Q: What does transition-state theory on RPBE//r²SCAN+rVV10 give for the reaction H2(g) + Cl* → H* + HCl(g) (exchange with a surface group; the molecule's H atom bonds to the surface group's Cl atom, and the rest of the molecule stays on the surface) at a surface In atom on otherwise uncovered (110) surface of InAs (H on an adjacent As, 1.57 nm² surface cell) (remark: not checked against measurements; a lower path may exist)?
A: The log10 of the reaction rate per free site in s⁻¹ from the gas at 1 Torr and 400 °C is -9.1, the log10 of the reaction rate per free site in s⁻¹ from the gas at 1 Torr and 550 °C is -6.7 and the log10 of the reaction rate per free site in s⁻¹ from the gas at 1 Torr and 700 °C is -5.1.

Q: What does transition-state theory on RPBE//r²SCAN+rVV10 give for the etch step (*Ge)GeF3 + H2O(g) → *GeH + GeF3(OH)(g) (H2O breaking the last Ge-Ge back bond; once the site has reacted with 2 HF) on Ge(111), with one H on each top Ge atom (1.25 nm² cell) (remark: r2SCAN+rVV10 missed its lab check on barriers)?
A: The log10 of the reaction rate per free site in s⁻¹ from the gas phase at 1 Torr and 25 °C is -21.9, the log10 of the reaction rate per free site in s⁻¹ from the gas phase at 1 Torr and 250 °C is -11.0 and the log10 of the reaction rate per free site in s⁻¹ from the gas phase at 1 Torr and 600 °C is -5.0.

Task: estimate the transition-state theory on HSE06-D3(BJ)//r²SCAN+rVV10 with a CCSD(T) cluster correction result for the reaction N-H* + GeH4 → N-GeH3* + H2 (first ligand exchange) on β-Si3N4(0001) functionalized with 6.0 NH2 and 6.0 NH per square nanometer (cell area 1.50 nm²) (remark: r2SCAN+rVV10 missed its lab check on barriers).
Answer: log10 of the reaction rate per free site (s⁻¹) from the gas phase at 1 Torr and 100 °C -21.6, log10 of the reaction rate per free site (s⁻¹) from the gas phase at 1 Torr and 200 °C -16.6, log10 of the reaction rate per free site (s⁻¹) from the gas phase at 1 Torr and 300 °C -13.3, log10 of the reaction rate per free site (s⁻¹) from the gas phase at 1 Torr and 400 °C -11.0, common logarithm of the rate coefficient in s⁻¹ for reaction from the adsorbed state at T = 100 °C -15.1 and common logarithm of the rate coefficient in s⁻¹ for reaction from the adsorbed state at T = 200 °C -9.5

Task: estimate the transition-state theory on HSE06-D3(BJ)//r²SCAN+rVV10 result for the reaction O-H* + AlMe3 → O-AlMe2* + CH4 (first ligand exchange) on α-cristobalite SiO2(101) with 2.4 –OSiMe3 and 2.4 OH per square nanometre (cell area 1.63 nm²) (remark: r2SCAN+rVV10 missed its lab check on barriers).
Answer: log10 of the reaction rate per free site (s⁻¹) from the gas phase at 1 Torr and 100 °C 4.4, log10 of the reaction rate per free site (s⁻¹) from the gas phase at 1 Torr and 200 °C 3.1, log10 of the reaction rate per free site (s⁻¹) from the gas phase at 1 Torr and 300 °C 2.4, log10 of the reaction rate per free site (s⁻¹) from the gas phase at 1 Torr and 400 °C 1.8, common logarithm of the rate coefficient in s⁻¹ for reaction from the adsorbed state at T = 100 °C 5.6 and common logarithm of the rate coefficient in s⁻¹ for reaction from the adsorbed state at T = 200 °C 6.9

Q: What does transition-state theory on RPBE//r²SCAN+rVV10 give for the ligand transfer F* + SiCl3(CH3) → Cl* + SiFCl2(CH3), which hands Cl to a top Hf atom (originally bonded to 6 F) on HfF4 (amorphous) (1.39 nm² supercell) (remark: r2SCAN+rVV10 missed its lab check on barriers; one site of one small amorphous model)?
A: The log10 of the reaction rate per free site (s⁻¹) from the gas at 1 Torr and 150 °C is -14.0, the log10 of the reaction rate per free site (s⁻¹) from the gas at 1 Torr and 250 °C is -11.4 and the log10 of the reaction rate per free site (s⁻¹) from the gas at 1 Torr and 350 °C is -9.6.

Task: estimate the transition-state theory on HSE06-D3(BJ)//r²SCAN+rVV10 result for the reaction Si-H* + AlCl3 → Si-AlCl2* + HCl (ligand exchange on a hydrogen-ended surface) on Si0.5Ge0.5(100)-(2×1), with one H on each dimer atom (1.22 nm² cell) (remark: not checked against measurements; one random arrangement of the alloy; the products lie above the transition state).
Answer: log10 of the reaction rate per free site in s⁻¹ from the gas at 1 Torr and 200 °C -3.0, log10 of the reaction rate per free site in s⁻¹ from the gas at 1 Torr and 300 °C -2.1, log10 of the reaction rate per free site in s⁻¹ from the gas at 1 Torr and 400 °C -1.4, log10 of the rate coefficient in s⁻¹ for crossing the barrier out of the adsorbed state at 100 °C -5.2, log10 of the rate coefficient in s⁻¹ for crossing the barrier out of the adsorbed state at 200 °C -1.3 and log10 of the rate coefficient in s⁻¹ for crossing the barrier out of the adsorbed state at 300 °C 1.2

Q: What does transition-state theory on HSE06-D3(BJ)//r²SCAN+rVV10 give for the reaction Si-H* + Si2Cl6 → Si-Si(SiCl3)Cl2* + HCl (ligand exchange on a hydrogen-ended surface; SiCl3 = trichlorosilyl) on H-terminated Si(110) (one H per surface Si atom) (cell area 1.25 nm²) (remark: not checked against measurements)?
A: The log10 of the reaction rate per free site (s⁻¹) from the gas phase at 1 Torr and 100 °C is -25.7, the log10 of the reaction rate per free site (s⁻¹) from the gas phase at 1 Torr and 200 °C is -20.2, the log10 of the reaction rate per free site (s⁻¹) from the gas phase at 1 Torr and 300 °C is -16.5, the log10 of the reaction rate per free site (s⁻¹) from the gas phase at 1 Torr and 400 °C is -13.9, the common logarithm of the rate coefficient in s⁻¹ for reaction from the adsorbed state at T = 100 °C is -20.0 and the common logarithm of the rate coefficient in s⁻¹ for reaction from the adsorbed state at T = 200 °C is -13.1.

Q: What does transition-state theory on RPBE//r²SCAN+rVV10 give for the etch step CH2F2(g) → CH2F (on 1 O and 1 Zr) + F (on 2 Zr), with the surface's Zr-O parted (CH2F2 breaking its C-F bond) on adsorbate-free m-ZrO2(001) (1.07 nm² supercell) (remark: not checked against measurements; the surface is metastable, as it has a lower form)?
A: The log10 of the reaction rate per free site (s⁻¹) from the gas at 1 Torr and 25 °C is -20.4, the log10 of the reaction rate per free site (s⁻¹) from the gas at 1 Torr and 250 °C is -11.1 and the log10 of the reaction rate per free site (s⁻¹) from the gas at 1 Torr and 600 °C is -5.8.

Q: What does transition-state theory on RPBE//r²SCAN+rVV10 give for the ligand transfer F* + PCl3 → Cl* + PFCl2, which hands Cl to a top Zn atom (originally bonded to 4 F and 1 O) on fluorinated wurtzite ZnO(10-10), with 11.9 F per nm² (1.34 nm² cell) (remark: r2SCAN+rVV10 missed its lab check on barriers; a higher saddle may lie on the way; the barrier may be largely the molecule's release from another site; the surface is metastable, as it has a lower form)?
A: The log10 of the reaction rate per free site (s⁻¹) from the gas at 1 Torr and 150 °C is -15.8, the log10 of the reaction rate per free site (s⁻¹) from the gas at 1 Torr and 250 °C is -12.6 and the log10 of the reaction rate per free site (s⁻¹) from the gas at 1 Torr and 350 °C is -10.5.

Q: What does transition-state theory on r²SCAN+rVV10 give for the reaction N-Ta(NMe2)4* + N → N-Ta(NMe2)3(NMeCH2)* + NH (hydrogen abstraction by a radical; following N-H* + Ta(NMe2)5 → N-Ta(NMe2)4* + HNMe2; the grafted Ta is bonded to one N of the surface) on θ-TaN(0001), with a full layer of NH in the places of the next N (0.89 nm² cell) (remark: not checked against measurements; its electronic state is in doubt)?
A: The log10 of the reaction rate per free site in s⁻¹ from the gas at 1 Torr and 100 °C is 2.3, the log10 of the reaction rate per free site in s⁻¹ from the gas at 1 Torr and 200 °C is 2.8, the log10 of the reaction rate per free site in s⁻¹ from the gas at 1 Torr and 300 °C is 3.2 and the log10 of the reaction rate per free site in s⁻¹ from the gas at 1 Torr and 400 °C is 3.5.

Task: estimate the transition-state theory on HSE06-D3(BJ)//r²SCAN+rVV10 result for the etch step *SbH + HCl(g) → Cl (on 1 Ga) + *SbH-H (HCl splitting its H-Cl bond; once the site has reacted with 1 HCl) on clean GaSb(110) surface (cell area 1.58 nm²) (remark: not checked against measurements).
Answer: log10 of the reaction rate per free site in s⁻¹ from the gas phase at 1 Torr and 250 °C 1.9, log10 of the reaction rate per free site in s⁻¹ from the gas phase at 1 Torr and 600 °C 2.5, common logarithm of the rate coefficient in s⁻¹ for crossing the barrier from the adsorbed state at 25 °C 0.1, common logarithm of the rate coefficient in s⁻¹ for crossing the barrier from the adsorbed state at 250 °C 5.7 and common logarithm of the rate coefficient in s⁻¹ for crossing the barrier from the adsorbed state at 600 °C 8.8

Q: What does transition-state theory on RPBE//r²SCAN+rVV10 give for the reaction GaCH3(g) + H* → GaH(CH3)* (insertion in a surface bond) at a surface Sn atom next to Ge on H-covered Ge(001)-2×1 (2.56 nm² cell) (remark: not checked against measurements)?
A: The log10 of the reaction rate per free site in s⁻¹ from the gas at 1 Torr and 300 °C is -1.1, the log10 of the reaction rate per free site in s⁻¹ from the gas at 1 Torr and 400 °C is -0.6 and the log10 of the reaction rate per free site in s⁻¹ from the gas at 1 Torr and 500 °C is -0.2.

Q: What does transition-state theory on r²SCAN+rVV10 give for the reaction SiH4(g) + H* → SiH3* + H2(g) (exchange with a surface group; the molecule's Si atom gives one of its own H atoms to the leaving group, and takes the surface's) at a surface Si atom on 4H-polytype SiC(0001) covered by H (0.98 nm² supercell) (remark: not checked against measurements)?
A: The log10 of the reaction rate per free site in s⁻¹ from the gas at 1 Torr and 1100 °C is -1.7, the log10 of the reaction rate per free site in s⁻¹ from the gas at 1 Torr and 1350 °C is -0.3 and the log10 of the reaction rate per free site in s⁻¹ from the gas at 1 Torr and 1600 °C is 0.7.

Q: What does transition-state theory on r²SCAN+rVV10 give for the ligand transfer Cl* + CF3COOH → CF3COO* + HCl, which hands CF3COO to a top Co atom (originally bonded to 5 Cl) on CoCl2(10-14) (1.49 nm² supercell) (remark: this method missed its lab check on barriers; a lower path may exist; the products lie above the transition state)?
A: The log10 of the reaction rate per free site (s⁻¹) from the gas at 1 Torr and 150 °C is 0.5, the log10 of the reaction rate per free site (s⁻¹) from the gas at 1 Torr and 250 °C is 0.3, the log10 of the reaction rate per free site (s⁻¹) from the gas at 1 Torr and 350 °C is 0.3, the log10 of the unimolecular rate constant in s⁻¹ at 150 °C, adsorbed state to transition state is 3.5, the log10 of the unimolecular rate constant in s⁻¹ at 250 °C, adsorbed state to transition state is 5.2 and the log10 of the unimolecular rate constant in s⁻¹ at 350 °C, adsorbed state to transition state is 6.4.

Q: What does transition-state theory on ωB97M-V//r²SCAN+rVV10 give for the etch step *TiF + HCl(g) → *TiF-Cl + H (on 1 O) (HCl splitting its H-Cl bond) on TiO2(110) (rutile, fluorinated, terminal F: 5.2 nm⁻², bridging F: 5.2 nm⁻²) (1.15 nm² supercell) (remark: not checked against measurements; sensitive to the slab's thickness; the surface is metastable, as it has a lower form)?
A: The log10 of the reaction rate per free site (s⁻¹) from the gas at 1 Torr and 25 °C is -24.5, the log10 of the reaction rate per free site (s⁻¹) from the gas at 1 Torr and 250 °C is -13.0, the log10 of the reaction rate per free site (s⁻¹) from the gas at 1 Torr and 600 °C is -6.8, the log10 of the unimolecular rate constant in s⁻¹ at 25 °C, adsorbed state to transition state is -18.5 and the log10 of the unimolecular rate constant in s⁻¹ at 250 °C, adsorbed state to transition state is -5.9.

Q: What does transition-state theory on ωB97M-V//r²SCAN+rVV10 give for the ligand transfer F* + SiHCl(CH3)2 → H* + SiFCl(CH3)2, which hands H to a top Al atom (originally bonded to 4 F and 2 O) on AlOF (amorphous) (1.39 nm² supercell) (remark: r2SCAN+rVV10 missed its lab check on barriers; a lower path may exist; one site of one small amorphous model; the barrier may be largely the molecule's release from another site; the starting site has a lower form)?
A: The log10 of the reaction rate per free site (s⁻¹) from the gas at 1 Torr and 150 °C is -12.5, the log10 of the reaction rate per free site (s⁻¹) from the gas at 1 Torr and 250 °C is -10.1, the log10 of the reaction rate per free site (s⁻¹) from the gas at 1 Torr and 350 °C is -8.5, the log10 of the unimolecular rate constant in s⁻¹ at 150 °C, adsorbed state to transition state is -10.3, the log10 of the unimolecular rate constant in s⁻¹ at 250 °C, adsorbed state to transition state is -6.1 and the log10 of the unimolecular rate constant in s⁻¹ at 350 °C, adsorbed state to transition state is -3.3.

Q: What does transition-state theory on rev-vdW-DF2//r²SCAN+rVV10 give for the reaction O-H* + BCl3 → O-BCl2* + HCl (first ligand exchange) on chlorinated α-Al2O3(0001) with 5.1 terminal Cl and 5.1 bridging OH per nm² (cell area 1.37 nm²) (remark: r2SCAN+rVV10 missed its lab check on barriers)?
A: The log10 of the reaction rate per free site (s⁻¹) from the gas phase at 1 Torr and 100 °C is -17.7, the log10 of the reaction rate per free site (s⁻¹) from the gas phase at 1 Torr and 200 °C is -13.3, the log10 of the reaction rate per free site (s⁻¹) from the gas phase at 1 Torr and 300 °C is -10.4, the log10 of the reaction rate per free site (s⁻¹) from the gas phase at 1 Torr and 400 °C is -8.3, the common logarithm of the rate coefficient in s⁻¹ for reaction from the adsorbed state at T = 100 °C is -9.3 and the common logarithm of the rate coefficient in s⁻¹ for reaction from the adsorbed state at T = 200 °C is -4.5.

Task: estimate the transition-state theory on HSE06-D3(BJ)//r²SCAN+rVV10 result for the reaction OH* + EtOH → OEt* + H2O (surface group's replacement) on non-crystalline InGaZnO4 bearing 6.9 surface OH groups per nm² (cell area 1.16 nm²) (remark: not checked against measurements; one patch of a glass that a learned potential made; the barrier may be largely the molecule's release from another site; the products lie above the transition state).
Answer: log10 of the reaction rate per free site (s⁻¹) from the gas phase at 1 Torr and 100 °C 3.3, log10 of the reaction rate per free site (s⁻¹) from the gas phase at 1 Torr and 200 °C 2.6, log10 of the reaction rate per free site (s⁻¹) from the gas phase at 1 Torr and 300 °C 2.1, log10 of the reaction rate per free site (s⁻¹) from the gas phase at 1 Torr and 400 °C 1.9, common logarithm of the rate coefficient in s⁻¹ for reaction from the adsorbed state at T = 100 °C 3.6 and common logarithm of the rate coefficient in s⁻¹ for reaction from the adsorbed state at T = 200 °C 5.6

Task: estimate the transition-state theory on rev-vdW-DF2//r²SCAN+rVV10 result for the etch step (*C)2(*CH)CH + HF(g) → (*C)2(*CH)CF + H2(g) (HF replacing H) on dimer-reconstructed diamond(100)-(2×1) capped with one H per dimer atom (cell area 1.01 nm²) (remark: r2SCAN+rVV10 missed its lab check on barriers).
Answer: log10 of the reaction rate per free site in s⁻¹ from the gas phase at 1 Torr and 25 °C -52.8, log10 of the reaction rate per free site in s⁻¹ from the gas phase at 1 Torr and 250 °C -28.5, log10 of the reaction rate per free site in s⁻¹ from the gas phase at 1 Torr and 600 °C -15.3 and common logarithm of the rate coefficient in s⁻¹ for crossing the barrier from the adsorbed state at 25 °C -46.3

Task: estimate the transition-state theory on RPBE//r²SCAN+rVV10 result for the etch step SF6(g) → 3 F (each on 1 Al) + SF3 (on 1 N) (SF6 breaking its S-F bond) on clean AlN(10-10) surface (cell area 0.93 nm²) (remark: not checked against measurements; a spin crossing wasn't calculated).
Answer: log10 of the reaction rate per free site in s⁻¹ from the gas phase at 1 Torr and 25 °C -2.3, log10 of the reaction rate per free site in s⁻¹ from the gas phase at 1 Torr and 250 °C 0.1 and log10 of the reaction rate per free site in s⁻¹ from the gas phase at 1 Torr and 600 °C 1.7

Q: What does transition-state theory on r²SCAN+rVV10 give for the reaction AsH3(g) → AsH2* + H* (dissociative adsorption; AsH2 goes to the Ga atom and H to the As atom) at two bonded surface atoms (bare Ga and bare As) on clean GaAs(111)A-2×2 (1.66 nm² cell) (remark: this method missed its lab check on barriers)?
A: The log10 of the reaction rate per free site in s⁻¹ from the gas at 1 Torr and 400 °C is -2.3, the log10 of the reaction rate per free site in s⁻¹ from the gas at 1 Torr and 550 °C is -1.4, the log10 of the reaction rate per free site in s⁻¹ from the gas at 1 Torr and 700 °C is -0.7, the log10 of the rate coefficient in s⁻¹ for crossing the barrier out of the adsorbed state at 400 °C is 4.8, the log10 of the rate coefficient in s⁻¹ for crossing the barrier out of the adsorbed state at 550 °C is 6.1 and the log10 of the rate coefficient in s⁻¹ for crossing the barrier out of the adsorbed state at 700 °C is 7.1.

Q: What does transition-state theory on r²SCAN+rVV10 give for the reaction NH3 → NH2* + H* (dissociative adsorption) on bare InP(110) (1.47 nm² cell) (remark: this method missed its lab check on barriers)?
A: The log10 of the reaction rate per free site in s⁻¹ from the gas at 1 Torr and 300 °C is -4.2, the log10 of the reaction rate per free site in s⁻¹ from the gas at 1 Torr and 400 °C is -3.3, the log10 of the rate coefficient in s⁻¹ for crossing the barrier out of the adsorbed state at 100 °C is -13.0, the log10 of the rate coefficient in s⁻¹ for crossing the barrier out of the adsorbed state at 200 °C is -7.7, the log10 of the rate coefficient in s⁻¹ for crossing the barrier out of the adsorbed state at 300 °C is -4.2 and the log10 of the rate coefficient in s⁻¹ for crossing the barrier out of the adsorbed state at 400 °C is -1.7.

Q: What does transition-state theory on r²SCAN+rVV10 give for the ligand transfer F* + SiBr4 → Br* + SiFBr3, which hands Br to a top Zn atom (originally bonded to 5 F) on ZnF2(110) (1.65 nm² supercell) (remark: this method missed its lab check on barriers)?
A: The log10 of the reaction rate per free site (s⁻¹) from the gas at 1 Torr and 150 °C is 2.4, the log10 of the reaction rate per free site (s⁻¹) from the gas at 1 Torr and 250 °C is 2.0, the log10 of the reaction rate per free site (s⁻¹) from the gas at 1 Torr and 350 °C is 1.8, the log10 of the unimolecular rate constant in s⁻¹ at 150 °C, adsorbed state to transition state is 4.0, the log10 of the unimolecular rate constant in s⁻¹ at 250 °C, adsorbed state to transition state is 5.6 and the log10 of the unimolecular rate constant in s⁻¹ at 350 °C, adsorbed state to transition state is 6.7.

Task: estimate the transition-state theory on r²SCAN+rVV10 result for the reaction O-Sn(iPr)(NMe2)2* + H2O → O-Sn(iPr)(NMe2)(OH)* + HNMe2 (co-reactant's ligand exchange; following O-H* + Sn(iPr)(NMe2)3 → O-Sn(iPr)(NMe2)2* + HNMe2; the grafted Sn is bonded to one O of the surface) on hydroxylated (110) face of rutile SnO2 with 4.7 terminal OH and 4.7 bridging OH per nm² (1.29 nm² supercell) (remark: this method missed its lab check on barriers; a lower path may exist; sensitive to the slab's thickness).
Answer: log10 of the reaction rate per free site in s⁻¹ from the gas at 1 Torr and 300 °C 4.8, log10 of the reaction rate per free site in s⁻¹ from the gas at 1 Torr and 400 °C 4.4, log10 of the rate coefficient in s⁻¹ for crossing the barrier out of the adsorbed state at 100 °C 8.2, log10 of the rate coefficient in s⁻¹ for crossing the barrier out of the adsorbed state at 200 °C 9.1, log10 of the rate coefficient in s⁻¹ for crossing the barrier out of the adsorbed state at 300 °C 9.6 and log10 of the rate coefficient in s⁻¹ for crossing the barrier out of the adsorbed state at 400 °C 10.0